Computed values

| compound | symmetry | system | expt. | theory | result |
|---|---|---|---|---|---|
| Fe3Si5 | I4/mcm | spin-paired calculation | - | DFT-r2SCAN | density 5.08 g/cm³; cohesive energy 4.49 eV/atom; states at Fermi level 0.018 per eV per atom |
| CuNi2CrO6 | P1 | - | - | r²SCAN+U | density 5.14 g/cm³; energy above competing phases 41 meV/atom; states at Fermi level 0.08 per eV per atom |
| Mg3Fe5Mo4O16 | P-1 | - | - | r²SCAN+U | density 5.21 g/cm³; energy above competing phases 1 meV/atom |
| K4Ti5(CN2)10 | C2/m | - | - | DFT-r2SCAN | density 2.63 g/cm³; cohesive energy 5.58 eV/atom; states at Fermi level 0.262 per eV per atom |
| Ti3Cr3SnGeSi | P-6 | - | - | DFT-r2SCAN | density 6.12 g/cm³; energy above competing phases 64 meV/atom; cohesive energy 4.41 eV/atom; states at Fermi level 0.43 per eV per atom |
| SnOS | C2/c | - | SnOS (phase not stated): density 5.31 g/cm³ (experimental, not X-ray) | r²SCAN+rVV10 | density 4.92 g/cm³; energy above competing phases 187 meV/atom; cohesive energy 4.18 eV/atom |
| InSbSe3 | C2/m | - | InSbSe3 (α, orthorhombic): density 6.16 g/cm³ | r²SCAN+rVV10 | density 5.86 g/cm³; cohesive energy 3.20 eV/atom |
| NiCoVO5 | C2/c | - | - | r²SCAN+U | density 4.40 g/cm³ |
| La2AlWN5 | Cc | - | - | DFT-r2SCAN | density 6.82 g/cm³; energy above competing phases 158 meV/atom; cohesive energy 6.12 eV/atom |
| Mo3Fe2 | P4/m | - | - | DFT-r2SCAN | density 9.27 g/cm³; energy above competing phases 373 meV/atom; cohesive energy 4.87 eV/atom; states at Fermi level 0.71 per eV per atom |
| ZnFeO2 | Pmc21 | - | - | r²SCAN+U | density 5.22 g/cm³; energy above competing phases 44 meV/atom |
| NaCoC | Cmce | - | - | DFT-r2SCAN | density 3.70 g/cm³; cohesive energy 4.15 eV/atom; states at Fermi level 0.184 per eV per atom |
| ordered Sc0.5In0.5N | P-4m2 | - | - | DFT-r2SCAN | density 5.20 g/cm³; energy above competing phases 180 meV/atom; cohesive energy 4.96 eV/atom |
| Au4MoTe4 | P63/mmc | - | - | r²SCAN+rVV10 | density 10.69 g/cm³; energy above competing phases 192 meV/atom; cohesive energy 3.42 eV/atom; states at Fermi level 0.38 per eV per atom |
| In5Ge3 | P-3m1 | - | - | DFT-r2SCAN | density 6.31 g/cm³; cohesive energy 2.94 eV/atom; states at Fermi level 0.27 per eV per atom |
| La2CuGaAl6 | P4mm | - | - | DFT-r2SCAN | density 4.73 g/cm³; energy above competing phases -2 meV/atom; cohesive energy 4.11 eV/atom; states at Fermi level 0.28 per eV per atom |